Ta12ScGd3O36 (Cm, no. 8) by DFT-r2SCAN (remark: the magnetic order is undecided) → net magnetic moment μ 0.13 μB per atom
Bi2TeSe6 (C2/m) by r2SCAN+D4 → net magnetic moment μ 0.00 μB per atom
Bi3Se4(0001) surface (R-3m, no. 166) by RPBE → *CO adsorption energy ΔE from RPBE -0.01 eV, *COOH adsorption energy ΔE from RPBE 0.22 eV, ΔE_CO* − ΔE_COOH* calculated with RPBE -0.23 eV
InTi (P4/mmm, no. 123) by DFT-r2SCAN → bulk modulus K 94 GPa
Bi2MgSr2 (Cmc2_1, no. 36) by HSE06 with spin-orbit coupling → E_g,dir − E_g (HSE06+SOC) 0.00 eV, HSE06 energy gap without minus with spin-orbit interaction 0.54 eV
PdVTi2(102) surface (P4/mmm, no. 123) by DFT-r2SCAN → work function 4.25 eV
Mg3SrSiN4 (I4_1/a, no. 88) by DFT-HSE06 → calculated smallest valence-to-conduction band separation at the same k-point 4.11 eV, calculated band gap with SOC 3.76 eV; vs expt.: band gap = 3.9 eV
CuLuSrS3(010) surface (Cmcm, no. 63) by DFT-r2SCAN → surface formation energy 0.75 J m⁻²
Nb3Au2 (I4/mmm) by DFT-r2SCAN → net magnetic moment μ 0.00 μB per atom
CdHg2S3 (Cc, no. 9) by r2SCAN+rVV10 → atomic volume 25.4 A^3/atom
CrCu3Te4 (P-43m, no. 215) by DFT-r2SCAN → atomic volume 25.6 A^3/atom
CuZr4P(221) surface (P4/mcc, no. 124) by DFT-r2SCAN → surface formation energy 1.93 J m⁻²
AlCuCa2 (Fm-3m, no. 225) by r2SCAN+rVV10 → atomic volume 23.9 A^3/atom
V3Ti2Li3O10 (P-1, no. 2) by DFT-HSE06 → atomic volume 10.2 A^3/atom
Ba3Ge2S7 (P2_1/c, no. 14) by an optimally tuned hybrid (PBE-based) → tuned short-range Hartree–Fock exchange fraction 32.3 %, spread of the Wannier function used for tuning 2.36 Å²
CdLaCsTe3(010) surface (Cmcm, no. 63) by the study of adsorption in HSE06+D4 (starting from r2SCAN+rVV10's structures) → HSE06+D4 adsorption energy of hydrogen 1.59 eV